* SrCa2F6 [P-3m1]: r²SCAN+rVV10 formation enthalpy -4.29 eV/atom
* Sc$_{3}$Au$_{4}$Ga$_{2}$ [No. 38]: r²SCAN magnetic moment per atom 0.00 μB per atom
* LiTcO$_{4}$ [No. 14]: r²SCAN calculated density 2.64 g/cm3, E$_{hull}$ (compound itself excluded from the hull) 12 meV/atom, cohesive energy E$_{c}$ 4.98 eV/atom
* CuMnF4 [I4/mcm]: PBE formation enthalpy -1.90 eV/atom
* CsPbSb [No. 44]: r²SCAN+rVV10, from the elastic constants polycrystalline longitudinal sound velocity 2.01 km s⁻¹, polycrystalline transverse sound velocity 1.17 km s⁻¹, elastic Debye temperature 112 K
* Rb$_{2}$NiF$_{5}$ [No. 123]: HSE06 computed E$_{gap}$ 3.71 eV
* Mn$_{2}$Rh [No. 62]: r²SCAN calculated density 8.41 g/cm3, E$_{hull}$ (compound itself excluded from the hull) -27 meV/atom, cohesive energy E$_{c}$ 4.35 eV/atom, density of states at the Fermi energy 0.39 per eV per atom
* Ca3In2P4 [Pnnm]: r²SCAN formation enthalpy -1.02 eV/atom
* SrBPO$_{5}$ [No. 152]: G0W0@r²SCAN computed smallest vertical QP gap minus fundamental QP gap (G₀W₀ without e–h interaction) 0.00 eV
* Ni$_{3}$Co$_{3}$O$_{8}$ [No. 166]: r²SCAN+U calculated density 5.86 g/cm3, E$_{hull}$ (compound itself excluded from the hull) 19 meV/atom, density of states at the Fermi energy 0.27 per eV per atom
* orthorhombic MnFeP [Pnma]: r²SCAN magnetic moment per atom 1.33 μB per atom
* W$_{2}$CoB$_{2}$ [No. 71]: r²SCAN elastic shear modulus 228 GPa, modulus of elasticity 564 GPa